First-principles data

* vanadium dioxide (C2, #5), transition: Curie: HSE06 fit to orders, Monte Carlo Curie temperature by the fit to orders in HSE06 35 K